C₁₀H₁₂Cl₂AgN₄O₂ (space group P1̄); optB86b-vdW (remark: doubtful: the average over energy may be far from the value at the Fermi level itself, and can even change the other way); density of states within about 0.4 eV of the Fermi level: 0.088 states/eV per atom
intermetallic HfTiTl₄Al₆ (space group Pmm2); GGA-PBEsol; density of states within about 0.4 eV of the Fermi level: 0.503 states/eV per atom; energy relative to the I-42m order: -1.112 meV/atom
V2SnO6 (space group P-31m), no spin; r2SCAN meta-GGA; density of states within about 0.4 eV of the Fermi level: 0.697 states/eV per atom; energy relative to the ferromagnetic start: 202.9 meV per V atom
VTaS₄ (vanadium tantalum sulfide) (space group P2₁2₁2); GGA-PBEsol; density of states within about 0.4 eV of the Fermi level: 0.622 states/eV per atom; energy relative to the P2/c order: 0.021 meV/atom
MgCu₄P₂ (magnesium copper phosphide) (space group P4₂/mnm); EV93 (remark: doubtful); density of states within about 0.4 eV of the Fermi level: 0.137 states/eV per atom
WCu3Al2 (space group P63/mmc); GGA-PBEsol; density of states within about 0.4 eV of the Fermi level: 0.464 states/eV per atom; shear modulus (Hill average): 60.19 GPa; Young's modulus (Hill average): 161.2 GPa; elastic constant C11: 268.8 GPa; elastic constant C12: 137.2 GPa; elastic constant C13: 100.8 GPa
La4AsSe2S (space group Fmmm); r2SCAN meta-GGA; density of states within about 0.4 eV of the Fermi level: 0.507 states/eV per atom
SrPdIn3Ga (space group Cm), -1.5% uniaxial strain along [010]; optB88-vdW; density of states within about 0.4 eV of the Fermi level: 0.404 states/eV per atom
TaNb₆WC₄ (tantalum niobium tungsten carbide) (space group P3m1), pressure: 4 GPa; GGA-PBEsol; density of states within about 0.4 eV of the Fermi level: 0.445 states/eV per atom
Zr₂W₂Se₃Te₅ (space group P3m1); rVV10; density of states within about 0.4 eV of the Fermi level: 0.432 states/eV per atom
Mo3VSe3Te5 (space group P3m1), at 6 GPa; r2SCAN+rVV10; density of states within about 0.4 eV of the Fermi level: 0.134 states/eV per atom; spin polarisation near the Fermi level: -23.22 %; largest spin moment on one atom: 1.000 μB
intermetallic FePtCuNi₂ (space group Pm), Pm ordering, 47% unlike pairs; r2SCAN meta-GGA; density of states within about 0.4 eV of the Fermi level: 0.850 states/eV per atom; spin polarisation near the Fermi level: -61.53 %; largest spin moment on one atom: 3.010 μB